RbBeScTe₃ (Cmcm) by r2SCAN+rVV10 => conduction-band density-of-states effective mass 1.1 m_e, electron effective density of states (Nc) at 300 K 2.8e+19 per cm³, ΔE to next CB 0.13 eV, effective mass of holes 0.37 m_e, hole density-of-states effective mass 0.66 m_e, valence-band effective DOS at 300 K 1.4e+19 per cm³
beta-MoO3 (P21/c) by r2SCAN => conduction-band density-of-states effective mass 2.1 m_e, electron effective density of states (Nc) at 300 K 7.5e+19 per cm³, ΔE to next CB 0.00 eV, effective mass of holes 2.7 m_e, hole density-of-states effective mass 5.8 m_e, valence-band effective DOS at 300 K 3.5e+20 per cm³
C10H15N3O8 (P1) by r2SCAN+rVV10 => conduction-band density-of-states effective mass 8.9 m_e, electron effective density of states (Nc) at 300 K 6.6e+20 per cm³, ΔE to next CB 0.26 eV, effective mass of holes 8.4 m_e, hole density-of-states effective mass 11 m_e, valence-band effective DOS at 300 K 9.3e+20 per cm³
Rb₃Dy₂TmTe₆ (C2/m) by r2SCAN+rVV10 => conduction-band density-of-states effective mass 1.3 m_e, electron effective density of states (Nc) at 300 K 3.8e+19 per cm³, ΔE to next CB 0.24 eV, effective mass of holes 0.52 m_e, hole density-of-states effective mass 1.1 m_e, valence-band effective DOS at 300 K 2.7e+19 per cm³